Calculated properties

## InSeTl (100) surface (#12), t<sub>film</sub> = 5.4 Å
r²SCAN results
electron affinity (EA): 3.2 eV

## O<sub>4</sub>PtRb<sub>3</sub> (#139), neutral point defect V<sub>Rb</sub> (8-fold site), 32-atom supercell, referenced to the pure elements
GGA-PBEsol results
defect formation energy: 3.1 eV

## indium diiodide (#52)
AM05 results
remark: doubtful: it includes the strain energy of another functional's geometry
formation energy: -0.7 eV atom⁻¹

## CuRu (11-20) surface (#187), t<sub>film</sub> = 6.5 Å
r²SCAN results
surface energy per unit area: 2.1 J/m^2

## As<sub>2</sub>La<sub>2</sub>Pt (10-10) surface (#194), t<sub>film</sub> = 3.8 Å
r2SCAN+D3(BJ)-ATM+SOC results
calculated direct band gap: 0.460 eV

## B<sub>4</sub>CoFe<sub>6</sub>Mn (#35), neutral point defect Co<sub>Fe</sub> (next to 4 B, 1 Co, 7 Fe and 3 Mn), supercell of 36 atoms
HSE results
N(E) within ~0.4 eV of E<sub>F</sub>: 0.290 states/eV per atom
spin polarisation near the Fermi level: -22.25 %
net spin magnetization integrated over the cell: 60.41 μB
largest local spin magnetic moment μ<sub>spin</sub>: 3.251 μB

## Co<sub>5</sub>Pd (#123)
SevenNet-l3i5 (machine-learned potential) results
lowest zone-center optical phonon frequency (negative if imaginary): 92.09 cm^-1

## ordered InTe<sub>0.25</sub>S<sub>0.75</sub> (#42)
LDA results
remark: doubtful: the cell and its end members may not have kept one structure
mixing enthalpy with respect to I4/mcm InTe and I4/mcm InS: 27.34 meV atom⁻¹

## NbNi<sub>9</sub>Si<sub>2</sub> (#123)
r²SCAN results
a-axis lattice constant: 3.543 angstrom
c-axis length: 10.48 angstrom

## Hf3ZrC2N2 (P4mm), neutral Hf vacancy (site 3 of 3), 32-atom cell
r²SCAN results
N(E) within ~0.4 eV of E<sub>F</sub>: 0.161 states/eV per atom

## Ru2PtNi (R3m), (11-20) surface, 4.0 Å film
r²SCAN results
surface energy per unit area: 2.6 J/m^2

## ordered InP<sub>0.375</sub>As<sub>0.625</sub> (#156)
r²SCAN results
a-axis lattice constant: 4.256 angstrom
c-axis length: 27.98 angstrom

## FeIrPt6 (I4/mmm)
LDA results
net spin moment: 0.5 μ_B/atom

## ordered W<sub>0.75</sub>Mo<sub>0.25</sub>S<sub>2</sub> (#6), 2D sheet, layer count 1
rev-vdW-DF2 results
directional harmonic mean hole mass ⟨1/m<sub>h</sub>*⟩⁻¹: 0.463 m_0

## CdHgMg<sub>2</sub>Te<sub>8</sub>Zn<sub>4</sub> (#38)
B1WC results
calculated electronic band gap: 1.9 eV

## In<sub>5</sub>Pt<sub>11</sub> (#10), neutral point defect V<sub>Pt</sub> (site 3 of 7), supercell of 32 atoms
HSE12s results
N(E) within ~0.4 eV of E<sub>F</sub>: 0.311 states/eV per atom